Computed values

Compound	Symmetry	Case	Theory	Remark	Result
ordered W$_{0.625}$Mo$_{0.375}$	R32	(10$\bar{1}$0) surface, t$_{film}$ = 8.2 Å	HSE06	-	calculated energy band gap 0.00 eV
IrCu	C2/m	(100) surface, 10.7 Å film	r2SCAN	-	surface energy 1.94 J/m2
ordered ZrSe$_{0.5}$Te$_{1.5}$	-	Sb replacing Zr (next to 6 Te) in a sheet, substitution level 1/12	r2SCAN	-	unit cell dimension a 7.964 Å; geometric thickness (center to center of the outermost atoms) 3.611 Å; average bond length at the dopant site (6 nearest neighbors) 3.006 Å; ΔA$_{atom}$/A$_{atom}$ 1.091 %
ScZr2Zn3	P4/mmm	-	PBEsol	-	average DOS within approximately ±0.2 eV of the Fermi level 0.789 states/eV per atom; shear modulus (VRH average) 39.49 GPa; polycrystalline Young's modulus (Hill) 105.2 GPa; second-order elastic constant C$_{11}$ 129.9 GPa; second-order elastic constant C$_{12}$ 85.60 GPa; second-order elastic constant C$_{13}$ 96.85 GPa
La$_2$Ni$_4$GaSi$_3$	P$\bar{4}$m2	neutral antisite Ga on the Ni sublattice (site 2 of 3), simulation box of 30 atoms	LDA	-	average DOS within approximately ±0.4 eV of the Fermi level 0.628 states/eV per atom
Zr$_3$S$_5$Te	P31m	2D form, 2-layer slab	HISS	-	E$_{vac}$ − E$_{CBM}$ 5.03 eV
Li$_2$TlMnBr$_6$	P$\bar{1}$	(100) surface, t$_{film}$ = 20.8 Å	HSE06	doubtful: the cells may differ in a second way, such as a distortion that only some of them made, so their differences needn't come from the stated change	valence band maximum below the vacuum level 6.64 eV
Sr3Pt4Zn4	I-43m	-	MS0	-	formation energy -0.60 eV per atom
ordered Sn$_{0.25}$Ge$_{0.75}$	P2/m	(100) surface, 20.5 Å layer with hydrogen surface passivation	MS-B86bl	doubtful: a label or description may not fit the structure that was computed	vacuum work function 4.25 eV
Y$_3$Zr$_2$N$_4$	P$\bar{3}$m1	Nb replacing Zr, substitution level 1/8	PBEsol	-	average DOS within approximately ±0.4 eV of the Fermi level 0.381 states/eV per atom
Ta$_5$Nb$_2$MoC$_8$	C2/m	neutral antisite Nb on the Ta sublattice (site 2 of 4), simulation box of 32 atoms	r2SCAN	-	mean outward displacement of first-shell atoms from the defect site 0.014 Å; displacement d$_{max}$ of the most displaced host atom 0.094 Å
TaAsO$_5$	-	slab cut parallel to the (100) plane, ~10 Å thick, indexed on the ordered crystal's axes, outermost O replaced by Se	HSE06	-	calculated E$_g$ (direct) 1.822 eV